Simulation summary

* GeBi2S4 (I-4m2): DFT (r2SCAN) calculated band gap 0.00 eV
* N-Nb2O5 (C2/m), +2% biaxial strain in the (001) plane: CHGNet 0.3.0 (machine-learned potential) energy relative to the unstrained cell 11.18 meV/atom, mean in-plane stress, positive in tension 5.882 GPa
* W2TiMoS8 (P3m1), -0.8% isotropic strain within the (0001) plane: hybrid DFT (HSE06) calculated band gap 0.00 eV
* FeRu4In5 (P4/mmm), at 7.5 GPa: MS-PBEl volume 15.8 Å³/atom